DFT results

## CsGaRe2O6 (cesium gallium rhenium oxide) (P4/mmm), Sb incorporated on the Re sublattice, 1 in 6
DFT-PBE results
remark: doubtful: it includes the strain energy of another functional's geometry
substitution energy: -0.44 eV

## Ga4Al2Sb3N3 (Pm)
DFT-PBEsol results
mass density: 5.466 g cm⁻³
average distance from each atom to its closest neighbor: 2.182 angstrom
lattice constant a: 5.662 angstrom
unit-cell parameter b: 3.195 angstrom
lattice parameter c: 12.48 angstrom
∠(a, c) of the conventional cell: 95.20 degrees

## gallium(III) arsenide, thin (110)-oriented layer, about 8 Å thick, with P for the outermost As
DFT (LDA) results
electron affinity χ: 4.27 eV

## InGaAlAs3 (indium gallium aluminum arsenide) (P3m1)
DFT-PBE results
remark: doubtful: it includes the strain energy of another functional's geometry
heat of formation: -0.33 eV/atom

## MnP-type ruthenium arsenide(001) slab, 12.7 Å film
DFT-PBEsol results
surface energy per unit area: 1.69 J m⁻²

## zirconium mononitride(10-10) slab (P63/mmc), 8.2 Å film
DFT (LDA) results
near-Fermi-level density of states (DOS, window half-width ≈ 0.2 eV): 0.383 states/eV per atom

## V-Pt-Ni compound VPtNi (Imm2)
DFT-PBEsol results
lattice constant a: 2.653 angstrom
unit-cell parameter b: 3.613 angstrom
lattice parameter c: 7.916 angstrom
mass density: 13.34 g cm⁻³
average distance from each atom to its closest neighbor: 2.575 angstrom
minimum interatomic distance: 2.563 angstrom

## rh-indium sesquioxide(0001) slab, 4.8 Å film
DFT-PBEsol results
electron affinity χ: 4.41 eV
experiment: In2O3 (Ia-3): electron affinity 4.5 eV

## WMoGeSi3(010) slab (Amm2), 4.6 Å film
DFT-PBE results
surface energy per unit area: 1.99 J m⁻²

## Bi2Sb4Te9, neutral vacant Sb site (site 1 of 4) in a sheet, 30-atom cell
PBE+D3(BJ) results
remark: doubtful: the moment doesn't fit the electron count, so bands are partly filled on this k-mesh
total magnetization of the cell: 0.512 μB
largest atomic spin magnetic moment: 0.144 μB

## α-zirconium(10-10) slab, 8.3 Å film
DFT-PBEsol results
surface energy per unit area: 1.86 J m⁻²
experiment: Zr (α (hcp), P63/mmc): mean surface energy 1.9 J/m²

## tantalum(V) oxide(010) slab (Cmmm), 19.5 Å film
DFT-r2SCAN results
surface energy per unit area: 0.80 J m⁻²

## SnPb3O4 (tin lead oxide) (I4mm)
rev-vdW-DF2 results
atomic volume: 19.8 Å³/atom

## Bi2Te2Se (R-3m)
DFT-r2SCAN results
calculated minimum direct band gap: 0.241 eV
experiment: band gap 0.3 eV

## karrooite (MgTi2O5) (Cmcm), neutral Mg vacancy, 48-atom cell, from the pure elements
DFT-PBE results
formation energy: 8.92 eV

## Nb2CN (P4/mmm)
rSCAN results
remark: doubtful
near-Fermi-level density of states (DOS, window half-width ≈ 0.4 eV): 0.444 states/eV per atom

## PdAu3 (Fm-3m)
DFT-PBE results
remark: doubtful: the cell and its end members may not have kept one structure
enthalpy of mixing ΔH_mix with respect to pure Im-3m gold and Im-3m palladium: -76.90 meV per atom

## Ge2SiN4 (I-42d), neutral vacant Ge site, 28-atom cell, from the pure elements
DFT (LDA) results
remark: doubtful: it includes the strain energy of another functional's geometry
formation energy: 9.16 eV

## Al3PAs2 (P3m1)
r2SCAN+rVV10 results
calculated largest gap near EF: 1.682 eV
calculated HOMO-LUMO energy gap ΔEHL: 1.682 eV

## Sc2InN3 (P-3m1), (10-10) surface, 5.6 Å film
rev-vdW-DF2 results
electron affinity χ: 3.78 eV

## AlGa5Se5S, 2D sheet
DFT-PBEsol results
average distance from each atom to its closest neighbor: 2.414 angstrom
geometric thickness (center to center of the outermost atoms): 4.862 angstrom
lattice constant a: 6.439 angstrom
unit-cell parameter b: 11.16 angstrom
average distance from Al to its 4 nearest neighbors: 2.420 angstrom
average distance from Ga to its 4 nearest neighbors: 2.456 angstrom

## Y2Ti2GeSi (P4mm), Sn substituting for Ge, 1 in 4
PET-OMat-S (machine-learned potential) results
substitution energy: 0.66 eV

## ordered Mg0.5Zn0.5O (C2/m), neutral vacant Mg site, 48-atom cell
DFT-r2SCAN results
largest atomic spin magnetic moment: 0.135 μB

## ordered Sn0.5Ge0.5O2 (I41/a)
PBEsol+D3 results
calculated minimum direct band gap: 0.715 eV